Calculated properties

YScN2 (110) [P4/mmm], t_film = 7.0 Å by GGA-PBEsol -> mean distance to the nearest neighbour 2.253 Å, distance between the film's outermost nuclei 4.739 Å, shortest distance between two atoms 2.167 Å
LiBiO3 (11-20) [R-3c], t_film = 10.8 Å by GGA-PBEsol -> mean distance to the nearest neighbour 1.958 Å, distance between the film's outermost nuclei 10.21 Å, shortest distance between two atoms 1.869 Å
In5P3AsSb [R3m], (11-20) surface, 4.3 Å film by GGA-PBE -> mean distance to the nearest neighbour 2.573 Å, distance between the film's outermost nuclei 3.327 Å, shortest distance between two atoms 2.510 Å
InScZnO4 (11-20) [R3m], t_film = 6.8 Å by GGA-PBEsol -> mean distance to the nearest neighbour 1.976 Å, distance between the film's outermost nuclei 5.276 Å, shortest distance between two atoms 1.886 Å
AlGaO3 (11-20) [R3c], t_film = 4.9 Å by LDA -> mean distance to the nearest neighbour 1.821 Å, distance between the film's outermost nuclei 4.201 Å, shortest distance between two atoms 1.743 Å
WSi2, (110) film, roughly 11 Å in thickness, outermost W sites occupied by Ta by GGA-PBEsol -> mean distance to the nearest neighbour 2.579 Å, height between the outermost atoms 9.110 Å, distance from a replaced site to the nearest atom of the rest of the film 2.601 Å
CaHgF4 [Cmmm], (100) surface, 10.9 Å film by GGA-PBEsol -> mean distance to the nearest neighbour 2.235 Å, distance between the film's outermost nuclei 9.888 Å, shortest distance between two atoms 2.160 Å
zinc-blende FeN [F-43m], (110) surface, 8.9 Å film by GGA-PBEsol (remark: doubtful) -> mean distance to the nearest neighbour 1.773 Å, distance between the film's outermost nuclei 7.510 Å, shortest distance between two atoms 1.731 Å
AlNbO4 (010) [Pbcn], t_film = 5.6 Å by r²SCAN -> mean distance to the nearest neighbour 1.795 Å, distance between the film's outermost nuclei 4.397 Å, shortest distance between two atoms 1.755 Å
ilmenite-type ZnGeO3 [R-3], (11-20) surface, 7.6 Å film by GGA-PBE -> mean distance to the nearest neighbour 1.883 Å, distance between the film's outermost nuclei 7.169 Å, shortest distance between two atoms 1.774 Å
Hf3SSe5 [Cm], sheet, 2 layers by PBE+D3(BJ) -> mean distance to the nearest neighbour 2.624 Å, height between the outermost atoms 9.282 Å, mean spacing of the layers 6.073 Å
TaNb2N3 [R32], (10-10) surface, 5.9 Å film by GGA-PBEsol -> mean distance to the nearest neighbour 2.100 Å, distance between the film's outermost nuclei 4.214 Å, shortest distance between two atoms 2.033 Å